Calculated properties

PET-OMat-S (machine-learned potential) run on Cu2TlInS4 (space group I-4) finished: elastic constant C44 = 34.58 GPa, highest zone-centre vibration of the computed cell = 289.0 cm⁻¹, Poisson's ratio (Hill average) = 0.325, longitudinal speed of sound in a polycrystal = 4.118 km/s, transverse speed of sound in a polycrystal = 2.099 km/s, elastic Debye temperature = 248.6 K
PBE run on MoRu2Co (space group P-6m2, hexagonal) finished: lattice constant a = 2.725 Å, lattice constant c = 8.499 Å, density = 10.85 g/cm³, mean distance to the nearest neighbour = 2.607 Å, mean distance from Mo to its 12 nearest neighbours = 2.722 Å
r²SCAN run on HfSnH4 (space group R-3m, rhombohedral) finished: density = 7.175 g/cm³, mean distance to the nearest neighbour = 2.067 Å, lattice constant a = 3.313 Å, lattice constant c = 22.00 Å, mean distance from Sn to its 8 nearest neighbours = 2.757 Å
PBE run on HfTaN2 (space group P-6m2, hexagonal) finished: energy of formation = -1.38 eV per atom
PBEsol run on Mn2CoNiSi2 (space group P-6m2), 1 + 1 superlattice finished: density of states within about 0.4 eV of the Fermi level = 0.759 states/eV per atom, spin polarisation near the Fermi level = -19.71 %, largest spin moment on one atom = 2.065 μB
MS2 run on PdPtGe2 (space group Pmc21, orthorhombic), m/n superlattice, m = 1, n = 1 finished: density of states within about 0.4 eV of the Fermi level = 0.289 states/eV per atom
PBE run on Bi2SeTe2, nanosheet, 180°-twisted bilayer, Te-on-Se stacking finished: calculated smallest direct gap = 0.767 eV
r²SCAN run on CuAu-ordered GaP0.5As0.5 finished: hole mass (harmonic mean over directions) = 0.176 m_e, shear modulus (Hill average) = 52.61 GPa, Young's modulus (Hill average) = 129.4 GPa, elastic constant C11 = 159.2 GPa, elastic constant C12 = 25.50 GPa, elastic constant C13 = 55.06 GPa
LDA run on Sb2Se2Te, sheet, two layers, parallel, Se over Se finished: ionization potential = 5.43 eV
PBE+D3(BJ) run on gallium(II) selenide, nanosheet, 180°-twisted bilayer, Se-on-Ga stacking finished: lattice constant a = 3.776 Å, mean distance to the nearest neighbour = 2.468 Å, height between the outermost atoms = 12.84 Å, spacing of the two layers' centres = 8.004 Å
PBEsol run on ordered Ta0.5Nb0.5W2 (space group Cmmm, orthorhombic), m/n superlattice, m = 1, n = 1 finished: energy of formation = -0.07 eV per atom
optB86b-vdW run on Hf4CN3 (space group C2/m, monoclinic) finished: calculated band gap = 0.00 eV
PBEsol run on Al3Ga3P4As2 (space group Cm, monoclinic), m/n superlattice, m = 1, n = 1 finished: hole mass (harmonic mean over directions) = 0.229 m_e
PBE+D3(BJ) run on NbSSe, sheet, two layers, parallel, Se over S (remark: doubtful) finished: work function = 5.87 eV
GLLB-SC run on Zr2SSe3 (space group P3m1) finished: hole mass (harmonic mean over directions) = 0.311 m_e
LDA run on molybdenum(IV) sulfide, nanosheet, double layer, 180° relative rotation, S facing a hollow of the other layer finished: calculated smallest direct gap = 1.804 eV